Q: What does HSE give for Pd4Cu(110) (I4/mmm, no. 139) (d_slab = 7.7 Å) (remark: doubtful: it includes the strain energy of another functional's geometry)?
A: The surface formation energy is 1.5 J m-2.

Task: estimate the MACE-MPA-0 (machine-learned potential) result for the (100) surface of BaIrNiAs2 (I-4m2) (8.0 Å film).
Answer: surface formation energy 0.6 J m-2

Task: estimate the PET-OMat-S (machine-learned potential) result for Pb3S2I2(110) (C2/m, no. 12) (d_slab = 12.3 Å).
Answer: surface formation energy 0.2 J m-2

Q: What does r²SCAN give for Ba2CuO3(100) (Immm, no. 71) (d_slab = 7.5 Å)?
A: The surface formation energy is 1.0 J m-2.

Task: estimate the GGA-PBEsol result for the (001) surface of ScIrGa2 (P21/m) (14.4 Å film).
Answer: surface formation energy 1.3 J m-2

Task: estimate the r²SCAN result for the (100) surface of Be4CdTe5 (I-4m2) (4.1 Å film).
Answer: surface formation energy 0.3 J m-2

Q: What does HSE give for the (11-20) surface of Sn5STe4 (R-3m) (4.4 Å film) (remark: doubtful: it includes the strain energy of another functional's geometry)?
A: The surface formation energy is 0.1 J m-2.

Q: What does GGA-PBEsol give for CaY4Rh5(110) (P4/mmm, no. 123) (d_slab = 9.6 Å)?
A: The surface formation energy is 1.4 J m-2.

Task: estimate the HSE result for the (010) surface of Ba2AgIn2 (C2/m) (5.2 Å film) (remark: doubtful: it includes the strain energy of another functional's geometry).
Answer: surface formation energy 0.5 J m-2

Task: estimate the r²SCAN result for YbPb(110) (P4/mmm, no. 123) (d_slab = 7.5 Å).
Answer: surface formation energy 0.6 J m-2

Q: What does r²SCAN+rVV10 give for the (110) surface of Ti2CrIr (Fm-3m) (4.3 Å film) (remark: doubtful: it includes the strain energy of another functional's geometry)?
A: The surface formation energy is 2.4 J m-2.

Q: What does PET-OMAD-S (machine-learned potential) give for PdCuIn4(100) (I422, no. 97) (d_slab = 13.2 Å)?
A: The surface formation energy is 0.8 J m-2.

Q: What does DFT-LDA give for the (100) surface of HfS (I41md) (11.8 Å film) (remark: doubtful: it includes the strain energy of another functional's geometry)?
A: The surface formation energy is 2.0 J m-2.

Task: estimate the r²SCAN+SOC result for Ru2AuAl3(110) (P4/mmm, no. 123) (d_slab = 10.9 Å) (remark: doubtful: it includes the strain energy of another functional's geometry).
Answer: surface formation energy 1.8 J m-2

Q: What does DFT-LDA give for W2P3(100) (C2/m, no. 12) (d_slab = 10.4 Å) (remark: doubtful: it includes the strain energy of another functional's geometry)?
A: The surface formation energy is 1.4 J m-2.

Task: estimate the PET-OMat-S (machine-learned potential) result for Ag2Al(100) (P4/nmm, no. 129) (d_slab = 7.1 Å).
Answer: surface formation energy 0.9 J m-2